β-Si3N4(0001) with 6.0 NH2 and 6.0 NH per nm², F atom (bonded to Si of the surface; accepting an H bond from N) of reacted XeF2 (split into Xe (with no bond to the surface), F (with no bond to the surface) and F (on Si)), coverage 0.67 per nm² by HSE06 ΔSCF on r2SCAN+rVV10 geometries (remark: not checked against measurements; other products may be lower) → F 1s core-level shift with respect to Xe-bound F in gaseous XeF₂ -1.64 eV
dissociative (e,2e) reaction of gas-phase SeS yielding Se⁺ and atomic S by PBE0-D3(BJ)//ωB97X-D3(BJ) (remark: not checked against measurements) → 0 K thermochemical limit for the reaction 13.71 eV